DFT results

[HSE06] Pt2SSeTe2 [R3m] (remark: doubtful: it includes the strain energy of another functional's geometry): formation energy from the elements = -0.02 eV atom⁻¹
[r2SCAN+D3(BJ)] Pb2CdI6 [P-31m], (0001) biaxial strain, ε = -2.25% (remark: without LO-TO splitting): highest-frequency Γ mode without LO–TO splitting = 127 cm⁻¹
[LDA] TaNb2Mo2Rh [I4mm] (remark: doubtful: it includes the strain energy of another functional's geometry): formation energy from the elements = -0.21 eV atom⁻¹
[evGW0@r2SCAN] PdP2 [C2/c], -1.6% [001] uniaxial strain: calculated minimum direct energy gap = 0.955 eV
[r²SCAN] Ag2CdSiSe2S2 [Pc]: average volume per atom = 23.9 Å³ per atom
[HSE06] Pb3CdS4 [R-3m]: density = 7.195 g/cm3, average distance from each atom to its closest neighbor = 2.896 Å, lattice parameter along the a axis = 4.128 Å, length of lattice vector c = 40.45 Å, ⟨dNN⟩ (Cd site, 6-fold coordination) = 2.787 Å
[HSE06] Sc2AlIn [Fm-3m] (remark: without LO-TO splitting): highest-frequency Γ mode without LO–TO splitting = 248 cm⁻¹
[rev-vdW-DF2] NaLaIn2Cl6 [R3] (remark: doubtful): CBM effective mass = 3.35 mₑ
[GGA-PBEsol] ZrGa2In [P4/mmm]: average DOS within approximately ±0.2 eV of the Fermi level = 0.469 states/eV per atom, Drude plasma energy ħω_p averaged over directions = 6.741 eV, unscreened plasma energy in the basal plane = 6.824 eV, intraband plasma frequency ωp (E ∥ c) = 6.572 eV, direction-averaged ρλ = 10.01 10⁻¹⁶ Ω m², (ρλ)_ab = 9.668 10⁻¹⁶ Ω m²
[r²SCAN] KAuO2 [Cmcm]: calculated minimum direct energy gap = 2.240 eV
[HSE06+BSE] MgSeO4 [I-4], (001) biaxial strain, ε = +1.5%: binding energy of the lowest Q = 0 exciton = 2.971 eV, lowest optically allowed excitonic transition energy = 4.700 eV, refractive index n at 589 nm with electron-hole interaction = 1.565
[MS0] Rb3As [Fm-3m]: average volume per atom = 38.7 Å³ per atom
[r²SCAN] Hg2MnZnS2Se2 [P1], +3% biaxial strain in the (001) plane: lattice parameter along the a axis = 4.232 Å, unit-cell parameter b = 7.353 Å, length of lattice vector c = 7.775 Å, density = 6.030 g/cm3, average distance from each atom to its closest neighbor = 2.490 Å, shortest Zn–X distance (X in the first shell) = 2.391 Å
[r²SCAN] TaNi2Al [P4/mmm] (remark: without LO-TO splitting): highest-frequency Γ mode without LO–TO splitting = 326 cm⁻¹
[PET-OMAD-S (machine-learned potential)] Nb4Cu [Fmmm]: average volume per atom = 16.4 Å³ per atom
[MACE-MPA-0 (machine-learned potential)] Mg3HgO4 [Imm2]: formation energy from the elements = -2.07 eV atom⁻¹